At the r2SCAN+rVV10 level, a shorted metal-insulator-metal capacitor with IrAl(110) electrodes and a wurtzite AlN(0001) dielectric (8 cation planes thick, CsCl-type IrAl strained to fit the film, abrupt single-domain model, at the interface that the polarization points toward) (remark: not checked against measurements; the electrode is strained by up to 5.8%) shows an areal density of contacts from the film's Al to the electrode's Ir of 12.0 per nm², a shortest length of contacts from the film's Al to the electrode's Ir of 2.52 Å, a mean length of contacts from the film's Al to the electrode's Ir of 2.79 Å, an areal density of contacts from the film's Al to the electrode's Al of 4.8 per nm², a shortest length of contacts from the film's Al to the electrode's Al of 2.74 Å and a mean length of contacts from the film's Al to the electrode's Al of 2.80 Å.
According to PBEsol on r2SCAN geometries, the model's 2 N atoms bonded to five Ti and one Ta in the electrode in a stack of TiN(001)/a-Ta₂O₅/TiN(001) MIM structure with 5.2 added oxygen atoms per nm² (remark: atoms' shifts narrowly missed their lab check; one small model of the interface) has a mean initial-state N 1s binding-energy shift (relative to the mean line inside the electrode) of -0.64 eV, a lowest initial-state N 1s binding-energy shift (relative to the mean line inside the electrode) of -0.68 eV and a highest initial-state N 1s binding-energy shift (relative to the mean line inside the electrode) of -0.60 eV.